1. Cs$_{7}$Au$_{5}$O$_{2}$ in Immm, No. 71: r2SCAN+rVV10 shear modulus μ 9 GPa, tensile modulus 24 GPa
2. LiBaF3 in Pm-3m: r2SCAN shear modulus μ 49 GPa, tensile modulus 123 GPa; vs expt.: shear modulus = 45.78 GPa (cubic, 293 K, Hill average of single-crystal elastic constants, ultrasonic pulse)
3. TiNbGaC in R-3m: r2SCAN shear modulus μ 100 GPa, tensile modulus 250 GPa
4. Hf$_{3}$Ni$_{4}$Si$_{4}$ in Immm, No. 71: PBE shear modulus μ 110 GPa, tensile modulus 273 GPa
5. Ba$_{2}$ZnAs$_{2}$ in Ibam, No. 72: r2SCAN+rVV10 shear modulus μ 22 GPa, tensile modulus 57 GPa
6. Ir$_{10}$B in P3m1, No. 156: r2SCAN shear modulus μ 200 GPa, tensile modulus 508 GPa
7. CsPtO$_{2}$ in C2/m, No. 12: r2SCAN shear modulus μ 12 GPa, tensile modulus 31 GPa
8. GdIr$_{3}$B$_{2}$ in P6/mmm, No. 191: r2SCAN shear modulus μ 139 GPa, tensile modulus 354 GPa
9. LaGe in Cmcm, No. 63: r2SCAN shear modulus μ 36 GPa, tensile modulus 90 GPa
10. Zr$_{2}$WRe$_{3}$ in P6$_{3}$/mmc, No. 194: PBE shear modulus μ 64.2 GPa, tensile modulus 177 GPa
11. SrCaFe$_{4}$As$_{4}$ in Cmmm, No. 65: r2SCAN shear modulus μ 28 GPa, tensile modulus 74 GPa
12. PrAlSi2 in P-3m1: r2SCAN shear modulus μ 41 GPa, tensile modulus 106 GPa
13. VBeSi in Pnma, No. 62: r2SCAN shear modulus μ 119 GPa, tensile modulus 290 GPa
14. Ra$_{2}$HgGe in Fm$\bar{3}$m, No. 225: r2SCAN+rVV10 shear modulus μ 20 GPa, tensile modulus 49 GPa
15. YCo$_{2}$Si$_{2}$ in I4/mmm, No. 139, spin polarisation off: r2SCAN shear modulus μ 109 GPa
16. rock-salt LaP in Fm$\bar{3}$m, No. 225: r2SCAN shear modulus μ 47.7 GPa, tensile modulus 118 GPa
17. UO$_{3}$ in Cmcm, No. 63: r2SCAN+rVV10 shear modulus μ 25.7 GPa, tensile modulus 67.8 GPa
18. Tm3Cu4Ge4 in Immm: PBE shear modulus μ 68 GPa, tensile modulus 167 GPa
19. MgTiNi$_{2}$Si$_{2}$ in P2$_{1}$/m, No. 11: r2SCAN shear modulus μ 77 GPa, tensile modulus 197 GPa
20. TlAlTi2O6 in C2/m: r2SCAN+rVV10 shear modulus μ 40.1 GPa, tensile modulus 103 GPa
21. In3GaAl2O9 in Cm: r2SCAN shear modulus μ 90.4 GPa, tensile modulus 236 GPa
22. LuYZr$_{2}$N$_{4}$ in P4/mmm, No. 123: r2SCAN shear modulus μ 162.1 GPa, tensile modulus 391 GPa
23. SrMo$_{2}$O$_{7}$ in Cmme, No. 67: r2SCAN shear modulus μ 15 GPa, tensile modulus 37 GPa
24. stannite-type Cu$_{2}$MnSnSe$_{4}$: r2SCAN shear modulus μ 21 GPa, tensile modulus 57 GPa
25. TaCoB in Pnma, No. 62: r2SCAN shear modulus μ 175.3 GPa, tensile modulus 438 GPa
26. TiV$_{2}$S$_{3}$ in P6$_{3}$/mmc, No. 194: PBE shear modulus μ 109 GPa, tensile modulus 254 GPa
27. Fe$_{4}$AlGe$_{3}$ in R3, No. 146: r2SCAN shear modulus μ 72 GPa, tensile modulus 183 GPa
28. FeRu3Ir4 in Cmmm: PBE shear modulus μ 195 GPa, tensile modulus 481 GPa
29. HfPd$_{3}$ in Pm$\bar{3}$m, No. 221: PBE shear modulus μ 84.6 GPa, tensile modulus 219 GPa
30. CeCu2Ge2 in I4/mmm: PBE shear modulus μ 50.7 GPa, tensile modulus 129 GPa
31. YCoB$_{4}$ in Imma, No. 74: r2SCAN shear modulus μ 163 GPa, tensile modulus 388 GPa
32. NaIn5Se8 in F-43m: r2SCAN+rVV10 shear modulus μ 11 GPa, tensile modulus 30 GPa